O vacancy in the interfacial region of orthorhombic HfO$_{2}$(100) on amorphous Al$_{2}$O$_{3}$, 2.1 Å into the orthorhombic HfO2 from interface 2, at a site bonded to 3 Hf by HSE06 (remark: one site in one model; this method missed its lab check) → vertical level above valence band of orthorhombic HfO2 (charge +1 to 0) 5.00 eV, relaxation energy after the vertical transition (charge +1 to 0) 1.05 eV, vertical level above valence band of orthorhombic HfO2 (charge 0 to +1) 2.88 eV, relaxation energy after the vertical transition (charge 0 to +1) 1.07 eV, mass-weighted displacement ΔQ between the charge states (+1/0) 3.5 amu^½ Å